Computed values

B3LYP-D4/C-PCM predicts that the first transition state in the aqueous cleavage of the Al-O bond of [Al(OH)3-OSi(OH)3]⁻ (a cluster model of a silicate of Al) by H3PO4 (3 further explicit waters, etchant at 1 mol/L, a path on which the metal first binds the new group; at this point: Al-O forms) has a Al-O distance (bond to the leaving group) of 1.741 Å, a magnitude of the imaginary frequency of 86 cm-1, a Al-O distance (forming bond) of 2.659 Å and an angle between the forming bond and the bond to the leaving group of 81 degrees. ωB97X-D3(BJ) predicts that an intermediate of the gas-phase ligand exchange Ir(acac)(CO)2 + AlCl3 → IrCl(CO)2 + Al(acac)Cl2 (singlet, with both the old and the new bonds; acac: acetylacetonate) has a Al-O distance (bond that the reaction forms) of 1.89 Å and a Al-O Mayer bond order (bond that the reaction forms) of 1.22. ωB97X-D3(BJ) predicts that gaseous AlOI⁺ (doublet, cation of: iodooxoaluminium) has a Al-O distance of 1.708 Å, a Al-I distance of 2.328 Å and a I-Al-O angle of 180 degrees. ωB97X-D3(BJ) gives the product complex of the gas-phase ligand exchange Al(CH3CH(CH3)O)(CH3)2 + SiH2Cl2 → Al(CH3)2Cl + SiH2ClOCH(CH3)2 (singlet) a Al-O distance (bond that the reaction breaks) of 1.97 Å, a Al-O Mayer bond order (bond that the reaction breaks) of 0.44, a Si-Cl distance (bond that the reaction breaks) of 2.88 Å, a Si-Cl Mayer bond order (bond that the reaction breaks) of 0.20, a Al-Cl distance (bond that the reaction forms) of 2.18 Å and a Al-Cl Mayer bond order (bond that the reaction forms) of 0.90. B3LYP-D4/C-PCM predicts that the first transition state in the aqueous cleavage of the Al-O bond of Al(OH)2(H2O)-OSi(OH)3 (a cluster model of a silicate of Al) by HO2⁻ (keeping its O-O bond) (3 further explicit waters, etchant at 1 mol/L, a path on which the metal first binds the new group; at this point: Al-O forms and 2 H transfers) has a Al-O distance (bond to the leaving group) of 1.781 Å, a magnitude of the imaginary frequency of 317 cm-1, a Al-O distance (forming bond) of 2.222 Å and an angle between the forming bond and the bond to the leaving group of 83 degrees. ωB97X-D3(BJ) gives the transition state of the gas-phase silylation Al(CH3CH(CH3)O)(CH3)2 + SiH4 → Al(SiH3)(CH3)2 + CH3CH(CH3)OH (singlet path) a Al-O distance (breaking bond) of 1.85 Å, a Al-O Mayer bond order (breaking bond) of 0.67, a H-Si distance (breaking bond) of 1.89 Å, a H-Si Mayer bond order (breaking bond) of 0.43, a Al-Si distance (forming bond) of 2.67 Å and a Al-Si Mayer bond order (forming bond) of 0.43. ωB97X-D3(BJ) gives an intermediate of the gas-phase ligand exchange Al(CH3CH(CH3)O)(CH3)2 + Zn(C2H5)2 → Al(C2H5)(CH3)2 + Zn(CH3CH(CH3)O)(C2H5) (singlet, with both the old and the new bonds) a Al-O distance (bond that the reaction breaks) of 1.82 Å, a Al-O Mayer bond order (bond that the reaction breaks) of 0.57, a Zn-C distance (bond that the reaction breaks) of 2.18 Å, a Zn-C Mayer bond order (bond that the reaction breaks) of 0.50, a Al-C distance (bond that the reaction forms) of 2.14 Å and a Al-C Mayer bond order (bond that the reaction forms) of 0.57. B3LYP-D4/C-PCM gives the fourth transition state in the aqueous cleavage of the Al-O bond of Al(OH)2(H2O)-OSi(OH)3 (a cluster model of a silicate of Al) by HF2⁻ (3 further explicit waters, etchant at 1 mol/L, a path on which the metal first binds the new group; at this point: Al-O breaks) a Al-O distance (bond to the leaving group) of 2.641 Å and a magnitude of the imaginary frequency of 66 cm-1. B3LYP-D4/C-PCM gives the second transition state for Al–O bond cleavage by aqueous F⁻ in the Al2O3 cluster model AlF2(H2O)-OAl(OH)2(H2O) (3 further explicit waters, etchant at 1 mol/L, a path on which the metal first binds the new group; at this point: Al-O breaks) a Al-O distance (bond to the leaving group) of 2.880 Å and a magnitude of the imaginary frequency of 86 cm-1. B3LYP-D4/C-PCM predicts that the reaction intermediate for cleavage of the Al–O bond in AlF2(H2O)-OAl(OH)2(H2O) (Al2O3 cluster model) by H3PO4 in aqueous solution (3 further explicit waters, etchant at 1 mol/L, a path on which the metal first binds the new group; at this point: with the bond whole and a new group other than water on the metal) has a Al-O distance (bond to the leaving group) of 1.919 Å. B3LYP-D4/C-PCM gives the intermediate in the aqueous cleavage of the Al-O bond of Al(OH)2(H2O)-OSi(OH)3 (a cluster model of a silicate of Al) by Cl⁻ (3 further explicit waters, etchant at 1 mol/L, a path on which the metal first binds the new group; at this point: with the bond whole and a new group other than water on the metal) a Al-O distance (bond to the leaving group) of 2.018 Å, a Al-Cl distance (new bond) of 2.427 Å and an angle between the new bond and the bond to the leaving group of 179 degrees. B3LYP-D4/C-PCM predicts that the first intermediate in the aqueous cleavage of the Al-O bond of Al(OH)2(H2O)-OSi(OH)3 (a cluster model of a silicate of Al) by two HF (3 further explicit waters, etchant at 1 mol/L, its parts already together, a path on which the metal first binds the new group; at this point: with the bond whole and a new group other than water on the metal) has a Al-O distance (bond to the leaving group) of 1.745 Å, a Al-F distance (new bond) of 1.717 Å and an angle between the new bond and the bond to the leaving group of 123 degrees.